Simulation summary

Crystal & Symmetry & System & Functional & Remark & Result \\
\hline
V_O defect in amorphous In-Ga-Zn oxide, In/Ga/Zn = 1/1/2 & - & average over 4 sites, each O site surrounded by 2 Ga + 1 Zn & HSE06 & a learned potential made the glass; not checked against measurements; the RPA puts such levels lower in energy; some of its traps are shallow in r2SCAN, and may ionise in a larger cell & charge-state transition level (+2/0) under the CBM -0.09 eV; +2/0 charge transition level below the conduction-band edge, without any site change between charge states -0.05 eV \\
rutile TiO2 & P42/mnm & Fe on Ti's site, charge -2, spin 2, about D2h symmetry, nucleus: Fe with 6 O at 2.04 to 2.10 Å, part of the defect and with the most spin & HSE06 & transition-metal guests' couplings missed their lab check; the orbital term is left out, and may be large & ⁵⁷Fe principal HFCC (least of the three by magnitude) -11.6 MHz; principal component of the ⁵⁷Fe hyperfine tensor (second largest in magnitude) -25.0 MHz; largest-magnitude principal value of the ⁵⁷Fe hyperfine tensor -29.7 MHz; core spin-polarisation part of the isotropic HFCC a_iso of ⁵⁷Fe -31.5 MHz \\
perovskite SrHfO3 with 1 Y for Hf and 1 Ta for Hf in 8 formula units & - & lowest arrangement found, stress-free, space group P-1, pseudocubic axes a ≤ b ≤ c & PBEsol on r2SCAN+rVV10 geometries & not checked against measurements & mean Born effective charge Z*aa of Ta 6.98 e; mean Ta BEC along b 6.93 e; mean cc component of the Born effective charge tensor of Ta 6.66 e; mean Born effective charge Z*aa of Y 4.32 e; mean Y BEC along b 4.39 e; mean cc component of the Born effective charge tensor of Y 4.39 e \\
the reaction Ru(PhEt)(chd)* → Ru(chd)* + PhEt* on Ru(0001) precovered with 0.6 PhEt per nm² & - & 1.59 nm² cell, PhEt: ethylbenzene, chd: 1,3-cyclohexadiene & rev-vdW-DF2 & DFT didn't follow the whole path & length of the breaking Ru-C bond in the transition state 2.15 Å; magnitude of the imaginary frequency at the transition state in the rigid-slab approximation 38 cm-1; net adsorbate charge at the transition state from Bader analysis -0.45 e; ZPE correction to the forward barrier -0.12 eV \\
Ta(110) (clean surface) & - & reaction MoCl5 → MoCl4* + Cl*, 1.23 nm² surface unit cell, gas-phase pressure of 10 Pa & transition-state theory on rev-vdW-DF2//r2SCAN+rVV10 & this method missed its lab check on sticking probabilities; a lower, reacted state exists; no saddle was found; the path is probably at a poor site & log10 of the forward turnover frequency in s⁻¹ at 250 °C, neglecting the reverse reaction 4.1 \\
Al(CH3)3 adsorbed on Mo(110) precovered with 10.7 F per nm² & - & 1.12 nm² cell & r2SCAN+rVV10//rev-vdW-DF2 & the same calculation in rev-vdW-DF2 missed its lab check on clean surfaces; the layer rearranges into a higher form than its reference, and a lower one may exist; the layer has a lower arrangement that the search missed & E_ads (negative if bound) -1.80 eV \\
amorphous Al2O3 with 7.2 OH per nm² & - & dicarbonyl(methylcyclopentadienyl)(nitrosyl)molybdenum adsorbed on a full inhibitor layer of acetylacetone (enol) (bound by Hacac + OH* → C5H7O2* + H2O; 3.6 per nm²), less one molecule per cell,, 1.11 nm² cell & transition-state theory on HSE06-D3(BJ)//r2SCAN+rVV10 & not checked against measurements; one patch of a glass that a learned potential made; the slab has a lower form; with estimated vibrations & activation energy for molecular desorption from the Arrhenius equation at 250 °C 0.56 eV; log10(k_des/s⁻¹) for molecular desorption at 150 °C 11.2; log10(k_des/s⁻¹) for molecular desorption at 250 °C 12.5 \\
bare a-InGaZnO4 surface & - & surface O atom (bonded to 2 Ga, and to Hf of the adsorbate; 0.2 Å below the adsorbate-free surface's top heavy atom) beside intact adsorbed HfCp(NMe2)3, coverage 0.86 × 10¹⁴ cm⁻² & r2SCAN on r2SCAN+rVV10 geometries & one small patch, and a learned potential made the glass & Q_Bader of O (ground state) -1.30 e; final-state Bader charge of O, including the core-hole charge -0.80 e \\
monoclinic hafnium oxide & - & osmium dopant on a hafnium site, net spin moment: 1 μB for charge +3, 2 μB for charge +2 & DD-r2SCAN & the host itself traps this carrier about as well & charge-state transition level (+3/+2) referenced to the VBM 0.69 eV; charge-state transition level (+3/+2) under the CBM 5.89 eV \\
gas-phase dissociative ionization e⁻ + B(NMe2) → B⁺ + NMe2 + 2 e⁻ & - & - & PBE0-D3(BJ)//ωB97X-D3(BJ) & not checked against measurements & reaction threshold energy from thermochemistry at 0 K 13.75 eV \\
amorphous Y2Si2O7 network & - & reaction Si-O + H2O → Si-OH + H-O of one molecule with one Si-O bond, one scissile bond of 1.7 Å chosen for a low-energy product, 4 O around the attacked Si, 2 Si and 1 Y around the leaving O at 128° and 139° to the scissile bond & transition-state theory on r2SCAN+rVV10 & not checked against measurements; a learned potential made the glass; other bonds change too; the search is unsure in glasses with a metal; the highest of 3 saddles; the H passes by way of another atom; includes the molecule's move from another atom, where it may react more easily; rough, as the saddle's unstable mode wasn't resolved; no tunnelling or back reaction & log₁₀ k (k in s⁻¹, from the reactant complex, 400 °C) 1.4; log₁₀ k (k in s⁻¹, from the reactant complex, 900 °C) 6.0 \\
a-InGaZnO (In:Ga:Zn = 2:1:2) & - & O atom (bonded to 2 In and 2 Ga; 2.71 Å from the defect) at an O vacancy (charge 0; the missing O was bonded to 1 In and 2 Ga; nearest metals Ga at 1.2 Å, In at 1.9 Å, Ga at 2.1 Å, Ga at 3.3 Å and Zn at 3.4 Å) & r2SCAN & such values missed their lab check; a learned potential made the glass; it may ionize in a larger cell & ¹⁷O quadrupolar coupling constant C_Q -2.99 MHz; asymmetry parameter of the nuclear quadrupole interaction 0.79 \\